First-principles data

Within DFT (r2SCAN), an O atom (bonded to 2 In and 1 Ga; 2.94 Å from the defect) at an O vacancy holding two H (charge 0; as two H on metals; the missing O was bonded to 2 In and 2 Zn; nearest metals In at 1.9 Å, In at 2.2 Å, Zn at 2.3 Å, Zn at 2.3 Å and Ga at 3.4 Å) in amorphous InGaZnO4 of low density (5.24 g/cm³) (remark: not checked against measurements; a learned potential made the glass; with the core hole its sign may differ) is found to have an initial-state chemical shift of the O 1s binding energy from its mean in the defect-free film of -0.05 eV and an O 1s binding energy shift without final-state effects, relative to the same atom in the absence of the defect of -0.05 eV.